DFT results

tetragonal TlAgSiSe₄ in I4̄ / PBEsol / compression modulus 33 GPa
orthorhombic Al₄NiPtAgRu in Pmmm / PBEsol / compression modulus 175 GPa
La2FeIr4Ge3 in P-4m2 / r²SCAN (remark: not the ground state) / compression modulus 160 GPa
tetragonal AlCd₃Pd₄ in I4/mmm / PBEsol (remark: doubtful) / compression modulus 144 GPa
orthorhombic TiTaHf₂O₈ in C222 / PET-OMat-S (machine-learned potential) / compression modulus 171 GPa
tetragonal Rh₂SrSiGe in I4mm / PBEsol / compression modulus 102 GPa
hexagonal CoCrGe in P6̄2m / r²SCAN (remark: doubtful: it relaxed to a cell whose proportions differ from the given one's by over 8%) / compression modulus 154 GPa
trigonal AlB₂N₂P in P3m1 / PET-MAD-S 1.6 (machine-learned potential) / compression modulus 212 GPa
orthorhombic IrTaTi₂ in Ama2 / PET-MAD-S 1.6 (machine-learned potential) / compression modulus 167 GPa
hexagonal Zn₄Co₂Y₃ in P6̄ / PET-OMat-S (machine-learned potential) / compression modulus 76 GPa
tetragonal Pd₅YInAsP in P4mm / MACE-MPA-0 (machine-learned potential) / compression modulus 110 GPa
TaWCo6 in I4mm / SevenNet-0 (machine-learned potential) / compression modulus 261 GPa